Calculated properties

compound	space group	case	method	calculated band gap [eV]	experiment
U$_{2}$PtC$_{2}$	I4/mmm, tetragonal	(110)-oriented surface, film thickness 4.9 Å	r2SCAN+SOC	0.00	bulk U2PtC2 (tetragonal, I4/mmm): band gap = 0 eV (a metal, no gap)
ordered Cd$_{0.5}$Zn$_{0.5}$S	Cm, monoclinic	(010)-oriented surface, film thickness 7.9 Å	HSE	3.01	-
BaNCOI	Pnma	(001) surface, 5.9 Å film	HSE	5.29	-
Ba$_{4}$Mg$_{5}$La	P4/mmm, tetragonal	-	GGA-PBEsol	0.00	-
Zr$_{2}$Co$_{2}$Sn	Cmmm, orthorhombic	(100)-oriented surface, film thickness 3.9 Å	r²SCAN	0.00	-
GaS	Amm2, orthorhombic	-	r2SCAN+D3(BJ)	1.91	GaS (P63/mmc): band gap = 2.53 eV
Nb$_{3}$WMo$_{2}$	-	(010)-oriented film, film thickness ca. 8 Å, Miller indices {100} in the underlying tetragonal lattice, Ta substitution at the outermost Mo positions	HISS	0.00	-
NiSe4S2F2	Cm	-	N12-SX	2.12	-
Co$_{3}$Ni$_{3}$Cu	P6$_{3}$/m, hexagonal	(10$\bar{1}$0)-oriented surface, film thickness 11.3 Å	HSE	0.00	-
HfVSe$_{3}$Te	Cm, monoclinic	-	rVV10	0.00	-
CaRuCuSi2	I-4m2	-	r²SCAN	0.00	-
K$_{2}$HgGeSe$_{4}$	I$\bar{4}$2m, tetragonal	(100)-oriented surface, film thickness 7.9 Å	GW (G0W0 from PBEsol)	3.81	-